CoPdFe [Imm2] by PBEsol+DMFT -> maximum long-time d-shell magnetic moment in the paramagnetic phase 2.438 μ_B, largest instantaneous d-shell magnetic moment 2.711 μ_B
ordered Cd0.5Zn0.5S0.25Se0.75 [R3m] by r2SCAN -> volume 25 Å^3/atom
Cr7Ge [Pm-3] by MS-PBEl -> density of states N(E) averaged over approximately EF ± 0.2 eV 0.719 states/eV per atom
Sr3AsClBr2 [P4/mmm], biaxially strained by +1% in the (001) plane by TASK -> direction-averaged hole mass mh (harmonic mean) 0.528 mₑ
Ga2Al6P6BiSb [Cm] by r2SCAN -> volume 23 Å^3/atom
Ni2Fe5Mn [I4/mmm] by PBEsol+DMFT -> maximum long-time d-shell magnetic moment in the paramagnetic phase 2.843 μ_B, largest instantaneous d-shell magnetic moment 3.229 μ_B
SnGa2NiAg2La3 [Ima2] by r2SCAN -> calculated band gap 0.0 eV
LaGaB2O6 [R-3], on the lattice of YGaB2O6 by r2SCAN -> elastic constant C33 209.5 GPa, elastic constant C44 57.67 GPa, Poisson's ratio (Hill) 0.375, longitudinal sound speed in the polycrystalline material 7.447 km s⁻¹, polycrystalline transverse sound velocity 3.329 km s⁻¹, Debye temperature ΘD from the average sound velocity 516.5 K
Ti3B2O [Immm] by RPA@r2SCAN -> relative energy E_rel (reference: C2/m ordering) -23.50 meV/atom
CuNi2 [P-3m1], biaxially strained by -1.5% in the (0001) plane by revTPSS -> magnetic moment 0.3 Bohr magnetons per atom
YBiCu2Te4 [P2/m] by MACE-MPA-0+D3(BJ) (machine-learned potential) -> lowest optical phonon frequency at Γ (imaginary shown as negative) 22.61 cm⁻¹
ordered Ba0.5Ca0.5PdSi [P4mm], at the lattice parameters of BaCaNi2Si2 by OFR2 -> density of states N(E) averaged over approximately EF ± 0.2 eV 0.675 states/eV per atom